Computed values

Compound; Space group; System; Method; Surface energy [J/m²]
Mg4Zn2As2Te3; R-3m; (10-11) surface; r²SCAN+rVV10; 0.65